Crystal; Space group; System; Theory; Remark; Maximum traction under rigid separation (estimated at the r2SCAN peak-traction opening) [GPa]
AlN; P63mc; cleavage on the (10-11) plane, wurtzite structure, cut between atomic planes 0.39 Å apart, with Al outermost on both sides; PBEsol on rescaled r2SCAN geometries; not checked against measurements; 52.9